Computed values

When a free-standing (111) film of 5 cation layers cut from cubic P-43m ZrO2 (at +3% biaxial strain, bare, held to its symmetry) is calculated with LDA on r2SCAN+rVV10 geometries (remark: not checked against measurements), the total energy of the uncleaved crystal at matching strain relative to that of undeformed monoclinic bulk (space group P21/c) is 149.1 meV per cation.

We ran HSE06 on the F-F pair (F_{i}–F_{O}) in ZnGaInO4 in No. 10 (Ga and Zn ordered in rows, charge +2, spin 1, on the O site with 2 Ga and 2 Zn at a mean 1.99 Å, about C1 symmetry, nucleus: Ga with 5 O at 1.87 to 2.07 Å, 1.94 Å from the atom with the most spin) (remark: the defect's images may have set the spin's place; the isotropic part lacks core polarization) and found that its ⁶⁹Ga isotropic hyperfine coupling is -35.9 MHz and its anisotropic part (A∥ − a_iso)/2 of the ⁶⁹Ga hyperfine interaction is 0.41 MHz.

When the antipolar Pbca phase of ZrO2 with Sc substituted on 6.25% of the cation sites and 1.56% of the O sites vacant for charge compensation (in-plane lattice fixed to the polar phase's (001) plane at -2% biaxial strain, most stable orientation of this phase, one Zr30Sc2O63 special quasirandom structure) is calculated with r2SCAN+rVV10 (remark: not checked against measurements), the shortest axis of the pseudocubic unit cell is 4.959 Å, the length of the middle pseudocubic axis is 5.155 Å and the longest pseudocubic lattice constant is 5.263 Å.

When a Cl atom (bonded to W; one of 4 alike) of gaseous tetrachlorooxotungsten (WOCl4) (isolated molecular species) is calculated with r2SCAN ΔSCF on r2SCAN+rVV10 geometries (remark: its lab check passed, but lacked some of these elements), the chlorine 2p3/2 ionisation energy referred to the vacuum level and calibrated against one measured line is 206.01 eV, the Cl 2p3/2 BE shift (reference: Cl attached to H in HCl vapor) is -1.38 eV, the initial-state contribution to the Cl 2p3/2 core-level shift relative to Cl bonded to H in gas-phase HCl is 0.41 eV and the screening term in ΔEB(Cl 2p3/2) relative to H-bound Cl in HCl(g) is -1.79 eV.

When the reaction O-H* + Hf(OtBu)4 → O-Hf(OtBu)3* + tBuOH (Hf(OtBu)4 = tetrakis(tert-butoxo)hafnium) at a full inhibitor layer of trimethoxy(propyl)silane (bound by Si(nPr)(OMe)3 + H* → SiC5H13O2* + CH4O; 2.8 per nm²) on amorphous SiO2 with 4.1 OH per 100 Å² of surface (A = 1.45 nm², P = 10 Pa) is calculated with transition-state theory on rev-vdW-DF2//r2SCAN+rVV10 (remark: not checked against measurements; from a constrained structure, not a true saddle; one patch of a glass that a learned potential made; the slab has a lower form; with estimated vibrations), the Arrhenius activation energy of the surface reaction starting from the adsorbed state at 250 °C is 5.05 eV, the log k (base 10, k in s⁻¹) for the surface reaction from the adsorbed state at 250 °C is -39.9 and the log10 γ (γ = reaction probability per collision) at 250 °C is -54.3.

We ran r2SCAN + T-matrix and Boltzmann transport on a Pd-on-C substitution in 4H-SiC (4H structure, h site of the C sublattice, defect charge +2, 1 × 10^20 defects per cm³, scattering by free carriers omitted) (remark: this method missed its lab check on dopants that give free carriers; the defect's scattering is probably a little low) and found that its mean defect-induced phonon scattering rate at 2 THz is 100 ns⁻¹, its mean defect-induced phonon scattering rate at 3 THz is 44 ns⁻¹, its mean defect-induced phonon scattering rate at 4 THz is 16 ns⁻¹, its mean defect-induced phonon scattering rate at 6 THz is 29 ns⁻¹, its mean defect-induced phonon scattering rate at 8 THz is 85 ns⁻¹ and its mean defect-induced phonon scattering rate at 12 THz is 120 ns⁻¹.

We ran PBEsol on tetragonal (P42/nmc) HfO2 with Sn on 6.25% of the cation sites and uncompensated vacancies on 1.56% of the O sites (stress-free, one quasi-random Hf30Sn2O63 cell) (remark: not checked against measurements; the tetragonal cell is distorted, and is tetragonal only on average) and found that its shortest axis of the pseudocubic unit cell is 5.061 Å, its length of the middle pseudocubic axis is 5.067 Å and its longest pseudocubic lattice constant is 5.179 Å.

When Co at the Σ11 (113) symmetric tilt boundary about [1-10] in fcc Cu (on Cu sites, solute coverage 3.14 atoms/nm²) is calculated with PBEsol + Landauer transport (remark: the same calculation in r2SCAN missed its lab check on pure metals' clean boundaries; the solute hardly binds there; the solute's site lies off the boundary plane; the functionals differ widely on the added resistance; what a magnetic solute adds depends strongly on the functional; may not be converged), the increase in resistance-area product over the clean boundary is 0.264 fΩ m², the resistance-area product is 0.329 fΩ m², the electron reflection coefficient R (mean) is 27.2 % and the areal Landauer conductance is 0.8273 ×10¹⁵ S/m².

We ran r2SCAN on an O atom (bonded to 2 In and 2 Zn; 3.46 Å from the defect) at an O vacancy (charge 0; the missing O was bonded to 3 In; nearest metals In at 1.8 Å, In at 1.9 Å, In at 2.3 Å, Zn at 3.1 Å and Zn at 3.2 Å) in amorphous In-Zn oxide (In:Zn = 1:5) (remark: not checked against measurements; a learned potential made the glass; with the core hole its sign may differ) and found that its initial-state oxygen 1s core-electron binding energy minus its mean value in the film without defects is 0.06 eV and its defect-induced initial-state shift in the O 1s binding energy of the same atom is 0.04 eV.

We ran r2SCAN+rVV10//rev-vdW-DF2 on I2 adsorbed on Si-terminated hexagonal MoSi2(10-11) (remark: the same calculation in rev-vdW-DF2 missed its lab check; some starts fell apart, so it may be short-lived) and found that its surface binding energy of the adsorbate, Eb (negative if bound) is -0.96 eV and its formation energy (reference species: HI(g), H2(g)) is -0.86 eV.

We ran r2SCAN molecular dynamics on one impact of a neutral 6.8 eV Xe atom on clean Pt(111) (incidence angle 30° from the surface normal, impact parameters 1.34 and 1.09 Å to two top-layer Pt atoms, slab at 0 K, depth measured from the topmost host atom, positive inward) (remark: one trajectory, not a mean) and found that its instantaneous separation r between the projectile and its nearest neighbour at 122.4 fs is 2.64 Å, its instantaneous separation r between the projectile and its nearest neighbour at 152.4 fs is 2.58 Å, its instantaneous separation r between the projectile and its nearest neighbour at 210.3 fs is 3.11 Å, its instantaneous separation r between the projectile and its nearest neighbour at 267.3 fs is 3.99 Å, its instantaneous separation r between the projectile and its nearest neighbour at 296 fs is 4.23 Å and its instantaneous separation r between the projectile and its nearest neighbour at 353.5 fs is 4.80 Å.

We ran CCSD(T)//ωB97X-D3(BJ) on the gas-phase dissociative electron attachment e⁻ + SiH2Et2 → SiH2Et + C2H5⁻ (remark: not checked against measurements) and found that its 0 K thermochemical threshold energy is 3.87 eV.

When Ru(CH2CHCHCH2)(PhEt) adsorbed on Ru(10-11) (PhEt: ethylbenzene) is calculated with detailed balance with unit sticking on RPBE//rev-vdW-DF2 (remark: the same calculation in rev-vdW-DF2 missed its lab check on binding energies), the base-10 logarithm of the desorption rate constant in s⁻¹ at 200 °C is -3.3, the base-10 logarithm of the desorption rate constant in s⁻¹ at 300 °C is 0.5 and the base-10 logarithm of the desorption rate constant in s⁻¹ at 400 °C is 3.1.

When HCl adsorbed on the clean TiN(100) surface (coverage 0.86 per nm², reacted: split into Cl (on Ti) and H (on Ti), 1 Cl-H bond opened) is calculated with vdW-DF2 (remark: the same calculation in r2SCAN+rVV10 missed its lab check), the ΔE_ads, reactive, from the gas phase (exothermic < 0) is -1.69 eV.

When a single Mo adatom at a densely packed step edge of Ta(110) is calculated with transition-state theory on RPBE with PBEsol's prefactor (remark: the same calculation in r2SCAN+rVV10 missed its lab check on barriers), the step-edge diffusion hop rate per path along the lower side of the step at 25 °C is 3800 s⁻¹, the step-edge diffusion hop rate per path along the lower side of the step at 100 °C is 220000 s⁻¹, the step-edge diffusion hop rate per path along the lower side of the step at 250 °C is 2.2e+07 s⁻¹ and the step-edge diffusion hop rate per path along the lower side of the step at 400 °C is 2.8e+08 s⁻¹.

We ran B2GP-PLYP-D3(BJ)//ωB97X-D3(BJ) on the gas-phase electron-impact dissociative ionization RhCl(CO)3 + e⁻ → CO⁺ + RhCl(CO)2 + 2e⁻ (remark: not checked against measurements) and found that its 0 K thermochemical threshold energy is 15.43 eV.

We ran rev-vdW-DF2 on r2SCAN+rVV10 geometries on the reaction Si-O + NH3 → Si-NH2 + H-O of one molecule with one Si-O bond in phosphosilicate glass (P/Si molar ratio 0.125, simulated as Si32P4O74) (at one 1.63 Å bond picked for a low transition state and for a low product, with the attacked Si bonded to 4 O, and the leaving O to 1 P and 1 Si at an angle of 155° to the bond) (remark: the same calculation in r2SCAN+rVV10 missed its lab check on reaction energies; the glass is a bond-switching model) and found that its reaction energy ΔE referenced to the isolated molecule and the bare glass, negative if favorable is -0.30 eV.

We ran optB88-vdW//rev-vdW-DF2 on Al(CH3)3* → Al(CH3)2* + CH3* on Al-terminated θ-CuAl2(001) with 8.2 preadsorbed Cl atoms per nm² (1.46 nm² of surface per periodic cell) (remark: the same calculation in rev-vdW-DF2 missed its lab check on clean surfaces' barriers; the surface itself rearranges; the layer rearranges into a higher form than its reference, and a lower one may exist; any barrier to entering the layer is left out) and found that its TS energy vs. gas-phase reactant is -0.17 eV.

When the aqueous equilibrium [Au(H2O)2]⁺ + C3H4N2 ⇌ [Au(C3H4N2)(H2O)]⁺ + H2O (ligand, in any protonation state: imidazole) is calculated with ωB97M-V/SMD//B3LYP-D4 with 12 explicit outer waters (remark: this method missed its lab check; the method's mean absolute error on like measurements is 1.8 log units), the log stability constant (log₁₀ K) at 25 °C is 9.4 and the standard Gibbs free energy of reaction at 25 °C is -53.5 kJ mol⁻¹.

When H2 adsorbed on amorphous Ta2O5 (OH density 4.7 nm⁻²) bearing the surface product of Mo(CO)6 → Mo(CO)5* + CO (A = 1.27 nm², P = 10 Pa) is calculated with transition-state theory on ωB97M-V//r2SCAN+rVV10 (remark: not checked against measurements; one patch of a glass that a learned potential made; the slab has a lower form), the log10(equilibrium coverage) of the molecularly adsorbed species at 250 °C, as a fraction of sites and with reactions neglected is -6.6.

When SiBr4 → SiBr3 + Br (gas phase) is calculated with r2SCAN-D4//ωB97X-D3(BJ) (remark: not checked against measurements), the energy required to break the bond at T = 0 K is 3.65 eV.

When an O atom (bonded to 2 In and 2 Zn; 3.18 Å from the defect) at an O vacancy (charge 0; the missing O was bonded to 1 In and 3 Zn; nearest metals In at 1.7 Å, Zn at 1.7 Å, Zn at 1.7 Å, Zn at 2.6 Å and Zn at 3.3 Å) in amorphous In-Zn-O with In:Zn = 1:1 is calculated with r2SCAN (remark: such values missed their lab check; a learned potential made the glass), the C_Q (e²qQ/h) of ¹⁷O is -2.74 MHz and the quadrupolar asymmetry parameter ηQ is 0.31.

When tetragonal (P42/nmc) Hf0.5Zr0.5O2 with Y on 12.5% of the cation sites and compensating vacancies on 3.12% of the O sites (stress-free, one quasi-random Hf14Zr14Y4O62 cell) is calculated with HSE06 (remark: not checked against measurements; the tetragonal cell is distorted, and is tetragonal only on average), the calculated band gap Eg (counting any defect levels) is 5.66 eV.

When gaseous In(OAc) (name: (acetato)indium) is calculated with CCSD(T)//ωB97X-D3(BJ) (remark: not checked against measurements), the ionisation energy (vertical) is 9.06 eV, the adiabatic ionisation energy is 8.85 eV, the electron affinity at the fixed neutral geometry is 0.15 eV, the adiabatic electron affinity EA_ad is 0.20 eV and the vertical detachment energy of the anion is 0.39 eV.

We ran r2SCAN on Sn on Ga's site next to a vacancy of O in β-Ga2O3 in C2/m (in its lowest form at each charge) (remark: not checked against measurements) and found that its min eig(Pij), elastic dipole tensor, q = +1, EF − E_VBM = 0 (positive for expansion) is 0.1 eV, its median eigenvalue of Pij for q = +1 and EF = Ev (positive = lattice expansion) is 1.4 eV and its maximum principal elastic dipole, charge +1, EF − E_VBM = 0 (positive for expansion) is 5.8 eV.

When the gas-phase reaction Hf(NEt2)4 + H2S → Hf(NEt2)3(SH) + HNEt2 is calculated with ωB97M-V//PBE0-D3(BJ) (remark: not checked against measurements), the ΔH(298 K) of reaction is -44.9 kJ mol⁻¹, the Gibbs energy change on reaction at 298 K and 1 bar is -56 kJ mol⁻¹, the Gibbs energy change on reaction at 500 K and 1 bar is -65 kJ mol⁻¹ and the Gibbs energy change on reaction at 700 K and 1 bar is -74 kJ mol⁻¹.

We ran r2SCAN on an O atom (bonded to 3 In; 3.11 Å from the defect) at an O vacancy holding one H (charge -1; as H on metal; the missing O was bonded to 3 In; nearest metals In at 1.4 Å, In at 1.9 Å, In at 2.3 Å, In at 3.1 Å and In at 3.8 Å) in non-crystalline In2O3 (remark: not checked against measurements; a learned potential made the glass; metals trap two of the electrons, and in HSE06 such forms are almost never as stable as charge +1; without the cell's charged background, about 0.2 eV higher per unit of positive charge; with the core hole its sign may differ) and found that its initial-state oxygen 1s core-electron binding energy minus its mean value in the film without defects is -0.41 eV and its defect-induced initial-state shift in the O 1s binding energy of the same atom is -0.36 eV.

We ran r2SCAN+rVV10 on RuCp2 adsorbed on bare GaN(10-10) (non-dissociative adsorption, θ = 1.01 nm⁻²) (remark: partly dissociated, with a bond stretched by over 18%) and found that its surface deformation energy is 1.36 eV, its E(adsorbate in adsorbed geometry) − E(relaxed free adsorbate) is 3.89 eV, its interaction term of the adsorption energy, with adsorbate and surface in their deformed geometries is -6.93 eV and its nonlocal dispersion contribution to the adsorption energy is -0.69 eV.

When SnO2 (P42/mnm) with Si on 2.08% of the Sn sites (5.7×10²⁰ cm⁻³) (periodic array of neutral dopants, at the undoped r2SCAN lattice, no spin-orbit coupling) is calculated with LAK on r2SCAN geometries (remark: not checked against measurements), the rms electron–defect scattering matrix element of the dopant multiplied by supercell volume Ω, for q = 0.57 Å⁻¹ at 1.07 eV from the conduction band edge is 41 eV Å³.

When the gas-phase reaction AsH2(tBu) + H2O → AsH(tBu)(OH) + H2 is calculated with PBE0-D3(BJ) (remark: not checked against measurements), the ΔH(298 K) of reaction is 31.2 kJ mol⁻¹ and the entropy of reaction at 298 K and 1 bar is -26 J/(mol K).

When atomic Br adsorbed on Ir(111), with a quarter layer of O in fcc hollows (2×2) (0.98 adsorbates per nm²) is calculated with rev-vdW-DF2 (remark: not checked against measurements), the adsorption energy, negative when adsorption is favourable is -2.67 eV and the E(adsorbate/surface) − E(surface) − ½E(Br2) is -1.43 eV.

When the reaction Pt(CH3)3Cp(g) + 2 SiH3Cl(g) → PtSi(s) + CpH(g) + SiCl2(g) + 3/2 C2H4(g) + 4 H2(g) is calculated with rev-vdW-DF2 (remark: this method missed its lab check, putting depositions too far uphill), the ZPE-uncorrected reaction energy (electronic energies only) is 0.00 eV, the reaction free energy at 200 °C with each gas at 1 bar is -3.03 eV, the reaction free energy at 300 °C with each gas at 1 bar is -3.57 eV and the reaction free energy at 400 °C with each gas at 1 bar is -4.11 eV.